First-principles data

Calculations on an adsorbed layer of CO on Al-terminated NiAl(100) (in-plane cell area 1.0 nm²) with r2SCAN+rVV10//rev-vdW-DF2 (remark: not checked against measurements) yield an average E_ads at 1.0 adsorbates/nm², negative for exothermic adsorption of -2.04 eV, an average E_ads at 3.0 adsorbates/nm², negative for exothermic adsorption of -1.92 eV, an average E_ads at 4.0 adsorbates/nm², negative for exothermic adsorption of -1.90 eV, an average E_ads at 5.0 adsorbates/nm², negative for exothermic adsorption of -1.72 eV, an average E_ads at 10.0 adsorbates/nm², negative for exothermic adsorption of -1.09 eV and an average E_ads at 12.1 adsorbates/nm², negative for exothermic adsorption of -1.04 eV.